{"compound": "monoclinic HfO₂", "space_group": "P2₁/c, #14", "system": "(Sc_Hf + Hᵢ) complex, charge -1, spin 1/2, about C1 symmetry, nucleus: Sc with 7 O at 2.10 to 2.23 Å and 1 H at 2.38 Å, part of the defect, 4.14 Å from the atom with the most spin", "method": "DD-PBE0 on HSE06 geometries", "remark": "not checked against measurements; this charge is never the stable one", "C_Q(⁴⁵Sc) [MHz]": 5.40}